First-principles data

At the HSE06 level, polar orthorhombic (Pca21) HfO₂ with La on 12.5% of the cation sites and W on 6.25% of the cation sites (fully relaxed, single Hf₂₆La₄W₂O₆₄ SQS) (remark: not checked against measurements) shows a calculated band gap (counting any defect levels) of 4.00 eV.
According to r2SCAN+rVV10, a gain peak (mostly the Si-H stretch of SiH3 bonded to N; the lower in wavenumber of 2 such) in the infrared difference spectrum (after less before, reacting groups only, field normal to the surface, 20 cm-1 line width) of the step N-H* + SiH3(NiPr2) → N-SiH3* + HNiPr2 on β-Si3N4(0001) with 6.0 NH2 and 6.0 NH per nm² (1.5 nm² cell) (remark: not checked against measurements; the product may have lower forms) has an infrared intensity gained (per cell, as that of one line of the same height) of 8.6 km/mol.
At the PBE0-D3(BJ) level, the gas-phase reaction MgCp2(CO) → MgCp2 + CO (remark: a ligand is only loosely held) shows a Mg-C distance to the leaving ligand in the reactant of 5.270 Å, a total Wiberg-Mayer bond order to the leaving ligand of 0.00, a Bader charge on the leaving ligand in the reactant of -0.02 e and an electronic dissociation energy to unrelaxed fragments of 9 kJ/mol.
At the r2SCAN level, the recoil ejection of Cl from the surface of Cl-modified W(110) (7.1 Cl nm⁻² added to the bare surface) (Cl knocked outward at 0° to the surface normal, no atom higher, 3 Cl-W bonds to the substrate, 0.85 nm² supercell at 0 K) (remark: this method missed its lab check on differences between elements' cohesive energies) shows a frozen-atom removal energy (to take neutral Cl far away with every atom frozen) of 4.01 eV.
At the ωB97X-D3(BJ) level, gaseous PhCN (name: benzonitrile) shows a C-N bond length of 1.152 Å, a shortest C-C bond length of 1.393 Å, a longest C-C bond length of 1.447 Å and a C-H bond length of 1.092 Å.
According to rev-vdW-DF2, the elementary step CH₂CHCH* + * → C₂H₂* + CH₂* on Si-terminated NiSi₂(111) (remark: this method missed its lab check) has an activation barrier from the adsorbed reactant of 1.98 eV.
At the r2SCAN+rVV10//rev-vdW-DF2 level, the reaction Ir(C2H4)2(acac)* → Ir(C2H4)(acac)* + C2H4* on Ir(111) (acac: acetylacetonate) (remark: this method puts whole depositions too far uphill) shows a reaction energy (each species adsorbed separately) of -0.84 eV.
According to r2SCAN-D4//PBE0-D3(BJ), the gas-phase reaction CoCl2 + NH3 → CoCl(NH2) + HCl (remark: not checked against measurements) has a reaction enthalpy at 298 K of 96.1 kJ/mol.
According to RPBE, grain-boundary Ag in fcc Rh, S11 (113)[1-10] symmetric tilt boundary (one impurity atom per 0.84 nm²) (remark: only its sign in r2SCAN was checked against measurements) has a Rice-Wang change in the work of separation per solute atom (negative if embrittling) (solute left where the cleavage finds it) of -1.03 eV.
At the PBE0-D3(BJ)//ωB97X-D3(BJ) level, e + SiFClBrI → F + SiClBrI+ + 2e (dissociative ionization, gas phase) (remark: not checked against measurements) shows a thermochemical threshold energy at 0 K of 13.71 eV.
According to rev-vdW-DF2, Ru_Al in IrAl(110) (Al/Ir-terminated, site depth 4.4 Å) has a height of Ru above the clean surface's top atoms of -4.35 Å, a displacement of Ru from the lattice site of 0.04 Å, a distance from Ru to the nearest Ir of 2.59 Å, a distance from Ru to the nearest Al of 2.95 Å, a Bader charge of Ru of 0.09 e and a largest displacement of a host atom of 0.09 Å.
According to rev-vdW-DF2, CH3N adsorbed on Si-terminated C49-TiSi2(021) (axes a < c < b) (remark: this method missed its lab check) has a formation energy (against CH4(g), NH3(g) and H2(g)) of -0.03 eV.
According to r2SCAN + one-dimensional multiphonon theory with HSE06 coupling, Cr at the Hf position (CrHf) in baddeleyite-type HfO₂ (total magnetic moment 2 μB for q = 0 and 3 μB for q = -1) (remark: the host also self-traps holes; from an extrapolated curve; other routes probably dominate; such values missed their lab check badly, and real capture can be far faster) has a direct multiphonon capture cross-section at 300 K (hole capture at charge -1) of 3.7e-15 cm².
At the rev-vdW-DF2 level, acac* → CH₃C(O)CHC(CH₂)O* + H* on the Ru(10-11) surface (acac: acetylacetonate) shows a C-H distance in the transition state (breaking bond) of 1.50 Å, a magnitude of the transition state's imaginary frequency (rigid slab) of 857 cm-1, a net Bader charge on the adsorbate in the transition state of -1.11 e and a zero-point correction to the forward barrier of -0.10 eV.
According to r2SCAN+rVV10, a surface Si atom (bonded to H, 4 Ni and Si; 0.1 Å above the adsorbate-free surface's top heavy atom) beside reacted HI (split into I (on Si) and H (on Si)) on bare Pnma-NiSi(010) (shortest cell edge along b) (θ = 0.89 nm⁻²) (remark: the thin slab distorts; the surface is metastable, as it has a lower form; other products may be lower) has a bond length Si-H of 1.50 Å, a shortest bond length Si-Ni of 2.27 Å, a longest bond length Si-Ni of 2.45 Å and a bond length Si-Si of 2.48 Å.
According to r2SCAN-D4//ωB97X-D3(BJ), the gas-phase dissociative ionization e⁻ + RhMe → Rh⁺ + CH3 + 2 e⁻ (remark: not checked against measurements; a ground state's spin is unsure; an atom's spin-orbit lowering may be too small) has a thermochemical threshold energy at 0 K of 10.02 eV.
According to HSE06 + transition-state theory with r2SCAN prefactors, H at an interstitial site in low-density amorphous InGaZnO₄, ρ = 5.53 g cm⁻³ (sample #1, 168 atoms) (remark: a learned potential made the glass; the activation energy is too high, to judge by measurements) has a log10 of the defect's diffusivity in cm²/s (charge +1, at 100 °C) of -16.6, a log10 of the defect's diffusivity in cm²/s (charge +1, at 200 °C) of -13.2, a log10 of the defect's diffusivity in cm²/s (charge +1, at 300 °C) of -11.1 and a log10 of the defect's diffusivity in cm²/s (charge +1, at 400 °C) of -9.6.
According to HSE06-D3(BJ)//r2SCAN+rVV10, the reaction Al(C2H5)3* → Al(C2H5)3(g) at the added Al atom (originally bonded to 5 F) on α-AlF₃(01-12) with an added AlF₃ monomer (1.92 nm² slab cell) (remark: not checked against measurements; a state may be metastable) has a desorption energy of the etch product of 2.15 eV.
At the optB88-vdW//rev-vdW-DF2 level, the reaction Ni(CO)4* → Ni(CO)3* + CO* on Al/Ni-terminated NiAl(110) precovered with 4.3 C2H5 per nm² (0.94 nm² cell) (remark: the same calculation in rev-vdW-DF2 missed its lab check on clean surfaces' barriers; the layer rearranges into a higher form than its reference, and a lower one may exist; it binds differently on the clean surface) shows an energy of the transition state less that on the clean surface, both relative to the gas of 0.98 eV.
At the PBE0-D3(BJ)/SMD//B3LYP-D4 level, the aqueous cleavage of the Si-O bond of Si(OH)2-O in the ring Si(OH)2O(SiH2O) (a cluster model of strained SiO2) by acid hydrolysis with H3O⁺ (associative pathway, 3 additional explicit waters, etchant concentration 1 mol/L) (remark: this method missed its lab check; probably too high, as the hydronium must stay beside the bond) shows a Gibbs energy barrier at 25 °C (largest rise from the reactants or any minimum reached first) of 48.0 kJ/mol and a log10 of the Eyring rate per bond in s⁻¹ (25 °C, 1 mol/L of etchant) of 4.4.
According to r2SCAN, the hcp Ru(0001) / 7 atomic planes of N-terminated rock-salt TiN(111) / bcc Mo(110) junction (films in order from the bottom, supercell of 15/12/14 surface cells, strained ≤ 3.8% to match, close-packed rows of each film at 19° then 0° to those of the film below) (remark: this method missed its lab check; an idealized interface) has a work of adhesion (between the lower Ru and the TiN) of 2.65 J/m² and a work of adhesion (between the TiN and the upper Mo) of 4.53 J/m².
At the rev-vdW-DF2 level, MoO2(CH3)Br adsorbed on Mo(321) (remark: this method missed its lab check; some starts fell apart, so it may be short-lived) shows a formation energy (against Mo(s), HBr(g), CH4(g), H2O(g) and H2(g)) of -4.78 eV.
According to LAK, a TiN(001)/a-HfO₂/TiN(001) stack with 5.2 additional O atoms per nm² (remark: one small model of the interface) has a number of Bader electrons gained by the electrode per interface area of -5.45 per nm².
At the B2GP-PLYP-D3(BJ)//ωB97X-D3(BJ) level, the gas-phase dissociative ionization e⁻ + SnMeF → SnF + CH3⁺ + 2 e⁻ (remark: not checked against measurements) shows a thermochemical threshold energy at 0 K of 12.15 eV.
According to r2SCAN, O on C's site next to a vacancy of C in 4H-SiC (space group P63mc) (4H polytype, charge +2, on the C site with 4 Si at 1.89 Å and the C site with 4 Si at 1.88 to 1.90 Å) (remark: such values missed their lab check; the frozen core may make Si's shifts 10 to 20% too large) has an initial-state Si 2p binding-energy shift from the perfect crystal (one atom 1.5 Å from the defect's centre) of 0.96 eV, an initial-state Si 2p binding-energy shift from the perfect crystal (one atom 2.0 Å from the defect's centre) of 1.79 eV, an initial-state Si 2p binding-energy shift from the perfect crystal (mean over 2 atoms 2.5 Å from the defect's centre) of 1.39 eV, an initial-state Si 2p binding-energy shift from the perfect crystal (mean over 2 atoms 3.0 Å from the defect's centre) of 1.62 eV and an initial-state Si 2p binding-energy shift from the perfect crystal (one atom 3.5 Å from the defect's centre) of 0.34 eV.
At the CCSD(T)//ωB97X-D3(BJ) level, the gas-phase dissociation PbOF → PbO + F (remark: not checked against measurements) shows a bond dissociation energy at 0 K of 2.59 eV.
According to r2SCAN-D4//ωB97X-D3(BJ), the reactant complex for Al(CH₃)₃ + Si(OH)₂(OSiH₃)₂ → Al(OSi(OH)(OSiH₃)₂)(CH₃)₂ + CH₄ in the gas phase (singlet; second reactant: a molecular model of a geminal silanol; surface modeled: silica) (remark: not checked against measurements) has an enthalpy at 298 K relative to the separated reactants of -80.7 kJ/mol.
According to ωB97M-V//PBE0-D3(BJ) in PySCF, the gas-phase reaction Si2H6 + H2O → SiH2(SiH3)(OH) + H2 has a reaction enthalpy at 298 K of -63.1 kJ/mol.
According to PBEsol on rescaled r2SCAN geometries, a free-standing (111) slab, 1.18 nm thick, of cubic Al3 Sc1 (space group Pm-3m, cubic) (slab of 5 atomic layers, ordered F adlayer (3.5 atoms/nm²) on the top surface) has a density of states at the Fermi level (per atom of the conductor) of 0.457 states/(eV atom).
According to r2SCAN, Ge on Si's site in α-quartz SiO2 (space group P3221) (net spin 0 μB at charge 0 and 1 μB at charge -1) (remark: the same atoms are lower as another defect; one vibration describes it poorly; from an extrapolated curve; such values missed their lab check) has a Huang Rhys factor (charge -1, from the geometry of charge 0) of 76.
At the r2SCAN+rVV10 with HSE06 band edges level, Re at the Mo position (ReMo) in molybdenite (MoS₂) (space group P6₃/mmc, hexagonal) (remark: such peaks were too low in GaN) shows an emission peak if radiative (hole capture at charge 0) of 0.89 eV.
At the rev-vdW-DF2 level, B2 adspecies on the Si-terminated (011) surface of PtSi (cell axes b < a < c) shows a shortest bond from adsorbate B to surface Si of 1.98 Å, a shortest bond from adsorbate B to surface Pt of 2.26 Å and a B-B bond length within the adsorbate of 1.62 Å.